{"formula": "δ-InNi", "xc": "DFT (r2SCAN)", "shear modulus G [GPa]": 45.8, "Young's modulus (Y) [GPa]": 124, "ν": 0.35, "D_calc [g/cm³]": 9.54, "modulus of hydrostatic compression [GPa]": 137, "universal anisotropy": 1.5}
{"formula": "monoclinic Y2Te", "sg": "C2/m", "xc": "r2SCAN+rVV10", "elastic constant C46 [GPa]": 12.5}
{"formula": "Rh2Te2BrCl", "sg": "Cm", "xc": "r2SCAN+rVV10", "formation energy [eV per atom]": -0.62}
{"formula": "triclinic C12H10BiCl3N2", "sg": "P-1", "xc": "r2SCAN+rVV10", "computed energy gap [eV]": 2.45}
{"formula": "tetragonal AgCuBaAs2", "sg": "I-4m2", "xc": "DFT (r2SCAN)", "CIE L*": 74, "CIELAB a*": -3, "CIELAB yellow-blue coordinate b*": 5, "CIELAB chroma C*": 6}
{"formula": "Ti5Ga2As2", "sg": "Cmce", "xc": "DFT (r2SCAN)", "magnitude of the As quadrupole coupling constant [MHz]": 30.9, "highest NQR transition frequency for As [MHz]": 16.6}
{"formula": "hexagonal VScC2", "sg": "P6_3/mmc", "xc": "DFT (r2SCAN)", "reflectivity (450 nm) [%]": 37, "reflectivity (550 nm) [%]": 37, "reflectivity (633 nm) [%]": 41, "reflectivity (650 nm) [%]": 42}
{"formula": "hexagonal Ir3Ru3V2", "sg": "P-6m2", "xc": "DFT (r2SCAN)", "worst-axis resistivity scaling figure of merit ρ_0 × λ [×10⁻¹⁶ Ω m²]": 12.3}
{"formula": "Nb2Ru3Si2", "sg": "R3m", "xc": "DFT (r2SCAN)", "density-of-states mass of conduction electrons [m_0]": 0.66, "300 K effective density of conduction-band states N_C [per cm³]": 1.3e+19, "splitting between the lowest and second-lowest conduction bands [eV]": 1.09, "hole effective mass m_p* [m_0]": 0.62, "hole density-of-states effective mass [m_0]": 1.5, "valence band effective density of states N_v at 300 K [per cm³]": 4.8e+19}
{"formula": "orthorhombic MnZrP", "sg": "Pnma", "xc": "DFT (r2SCAN)", "d ln M/d ln V": 1.89, "modulus of hydrostatic compression [GPa]": 155}
{"formula": "monoclinic Sn5Fe3La2", "sg": "C2/m", "xc": "DFT (r2SCAN)", "NN Fe–Fe separation [Å]": 2.54, "first-neighbor distance r(Fe–Sn) [Å]": 2.57, "first-neighbor distance r(La–Sn) [Å]": 3.24}
{"formula": "ScCu5In7", "sg": "Imm2", "xc": "DFT (r2SCAN)", "PDOS(E_F) of scandium 3d orbitals per eV per atom of Sc": 0.76, "PDOS(E_F) of copper 3d orbitals per eV per atom of Cu": 0.061, "PDOS(E_F) of indium 5s orbitals per eV per atom of In": 0.066, "PDOS(E_F) of indium 5p orbitals per eV per atom of In": 0.21}
{"formula": "trigonal Bi2Zr4AsP", "sg": "P-3m1", "xc": "DFT (r2SCAN)", "reflectivity (450 nm) [%]": 50, "reflectivity (550 nm) [%]": 47, "reflectivity (633 nm) [%]": 47, "reflectivity (650 nm) [%]": 47}
{"formula": "rhombohedral AuK3S2", "sg": "R-3c", "xc": "r2SCAN+rVV10", "electron effective mass in the ab plane [m_0]": 1.3, "electron mass parallel to the c-axis [m_0]": 0.27}
{"formula": "Li4CrTaO6", "sg": "C2", "xc": "hybrid DFT (HSE06)", "computed energy gap [eV]": 4.85}
{"formula": "triclinic C26H38Ge2N4", "sg": "P-1", "xc": "r2SCAN+rVV10", "mean Bader atomic volume of nitrogen [Å³]": 12.8, "mean Bader atomic volume of hydrogen [Å³]": 6.9, "mean Bader atomic volume of germanium [Å³]": 26.7, "mean Bader atomic volume of carbon [Å³]": 9.1}
{"formula": "monoclinic PbKPSe4", "sg": "P2_1/m", "xc": "r2SCAN+rVV10", "mean Bader atomic volume of potassium [Å³]": 22.0, "mean Bader atomic volume of lead [Å³]": 25.0, "mean Bader atomic volume of phosphorus [Å³]": 14.3, "mean Bader atomic volume of selenium [Å³]": 34.8}
{"formula": "orthorhombic ZnTa", "sg": "Cmme", "xc": "DFT (r2SCAN)", "interband contribution to ε_2 at 3 eV": 19, "interband contribution to ε_2 at 5 eV": 14}
{"formula": "hexagonal GaPtNb", "sg": "P-6m2", "xc": "DFT (r2SCAN)", "CIE L*": 79, "CIELAB a*": -2, "CIELAB yellow-blue coordinate b*": -3, "CIELAB chroma C*": 4}
{"formula": "hexagonal Ni4TbB", "sg": "P6/mmm", "xc": "DFT (r2SCAN)", "electric field gradient V_zz at B [×10²¹ V/m²]": -0.55, "asymmetry parameter η of the B EFG tensor": 0.00, "magnitude of the B quadrupole coupling constant [MHz]": 0.543, "highest NQR transition frequency for B [MHz]": 0.271}
{"formula": "orthorhombic Ga4CuPdSr2", "sg": "Amm2", "xc": "DFT (r2SCAN)", "interband contribution to ε_2 at 0.5 eV": 66, "interband contribution to ε_2 at 0.75 eV": 41, "interband contribution to ε_2 at 1 eV": 30, "interband contribution to ε_2 at 1.25 eV": 23, "interband contribution to ε_2 at 1.5 eV": 19, "interband contribution to ε_2 at 2 eV": 11}
{"formula": "rhombohedral RhBa", "sg": "R-3m", "xc": "r2SCAN+rVV10", "worst-axis resistivity scaling figure of merit ρ_0 × λ [×10⁻¹⁶ Ω m²]": 115, "charge-current spin polarization P_j [%]": 18}
{"formula": "orthorhombic Cu3Sr2", "sg": "Cmcm", "xc": "DFT (r2SCAN)", "remark": "metallic, and in good metals electrons carry most of the heat", "B/G": 1.81, "P-wave velocity V_P [km/s]": 3.43, "S-wave velocity V_S [km/s]": 1.93, "average elastic wave velocity v_m [km/s]": 2.15, "Debye temperature T_D [K]": 220, "minimum lattice thermal conductivity [W/(m·K)]": 0.48}
{"formula": "orthorhombic Cu2Rh2La3Si4", "sg": "Immm", "xc": "DFT (r2SCAN)", "unscreened free-electron (Drude) plasma energy [eV]": 3.24, "lowest bare plasma energy over all polarisations [eV]": 3.12, "position of the lowest plasmon resonance [eV]": 14.49, "absorptance averaged over the solar spectrum in the opaque limit [%]": 49, "visible transmittance T_vis at a film thickness of 10 nm [%]": 34, "bandwidth of hyperbolic dispersion [eV]": 0.00}
{"formula": "orthorhombic Ru4Ta3Mg", "sg": "Pmmm", "xc": "DFT (r2SCAN)", "elastic constant C11 [GPa]": 376, "elastic constant C12 [GPa]": 173, "elastic constant C13 [GPa]": 177, "elastic constant C22 [GPa]": 360, "elastic constant C23 [GPa]": 159, "elastic constant C33 [GPa]": 383}
{"formula": "orthorhombic Zn6Sc5Y", "sg": "Immm", "xc": "DFT (r2SCAN)", "average interband contribution to Im(ε) in the 800–2500 nm range": 12}
{"formula": "triclinic BaZn2B2O6", "sg": "P-1", "xc": "DFT (r2SCAN)", "hole mass 26° off [101] [m_0]": 2.0, "hole mass 4° off [11−1] [m_0]": 5.2, "hole mass 23° off [1−1−1] [m_0]": 10}
{"formula": "tetragonal PtFr4S", "sg": "P4/mmm", "xc": "DFT (r2SCAN)", "first-neighbor distance r(Fr–Pt) [Å]": 3.59, "first-neighbor distance r(Fr–S) [Å]": 3.60}
{"formula": "monoclinic Al5Zn2Ag4", "sg": "C2/m", "xc": "DFT (r2SCAN)", "CIE L*": 87, "CIELAB a*": 0.00, "CIELAB yellow-blue coordinate b*": -3, "CIELAB chroma C*": 3}
{"formula": "monoclinic ZnPd6Sr2Si", "sg": "C2/m", "xc": "DFT (r2SCAN)", "V/N [Å3/atom]": 20.3}
{"formula": "monoclinic Mn2Ba3Ge4O14", "sg": "C2", "xc": "r2SCAN+U", "electron occupation of the 4p subshell per germanium atom": 1.0, "occupied Ge 4p band center relative to the valence band maximum [eV]": -5.08, "electron occupation of the 2p subshell per oxygen atom": 5.1, "occupied O 2p band center relative to the valence band maximum [eV]": -3.27}
{"formula": "C7H4OCl2", "sg": "P21", "xc": "r2SCAN+rVV10", "electron occupation of the 3p subshell per chlorine atom": 5.0, "occupied Cl 3p band center relative to the valence band maximum [eV]": -3.03}